compound  system  method  remark  bond length d(O-Si) [angstrom]  oxygen–silicon bond distance to the adsorbate [angstrom]
a-SiO2 with OH coverage of 4.1 nm⁻²  surface O atom (bonded to Si, and to Si of the adsorbate; 0.4 Å below the adsorbate-free surface's top heavy atom) beside the adsorbed product of the step O-SiH(NMe2)2* + H2O → O-SiH(NMe2)(OH)* + HNMe2 (earlier: SiH(NMe2)3 binds at O-H and loses NMe2 as HNMe2), adsorbate coverage of 0.69 per nm²  r2SCAN+rVV10  one small patch, and a learned potential made the glass; the surface is metastable, as it has a lower form; the product may have lower forms  1.61  1.64